Computed values

Cs₅AuO₂Te (No. 123)
functional: PBEsol
volume per atom: 37 Å3/atom

GaAlB₂P₄ (No. 38)
functional: HSE06
volume per atom: 16 Å3/atom